Simulation summary

GaMgBa (P4/nmm), In_{Mg}, on 1 of 8 sublattice sites
functional: PET-OMat-S (machine-learned potential)
substitution energy: -0.60 eV